DFT results

When open-framework Si (Si24) (strained +2.25% in shear between [010] and [100]) is calculated with r²SCAN, the energy relative to the unstrained cell is 1.838 meV/atom and the shear stress is 1.208 GPa. We ran BEEF-vdW on N-Nb₂O₅ (C2/m, #12) (under biaxial strain of -3.6% in the (001) plane) and found that its mean electron mass is 0.89 m_e. Experimentally, Nb2O5 (α) has an electron mass of 4 m_e (oxygen-deficient, n-type, Seebeck effect).